First-principles data

Crystal; Space group; Method; Surface energy [J/m²]
(210) CNCl surface; No. 59; DFT-r2SCAN; 0.04